Simulation summary

formula	space group	system	theory	energy relative to the unstrained structure [meV atom⁻¹]	uniaxial stress (tension positive) [GPa]
Ru$_{4}$GeSi$_{3}$	R3	uniaxially strained by +1.2% along [0001]	PET-OMat-S (machine-learned potential)	1.622	3.190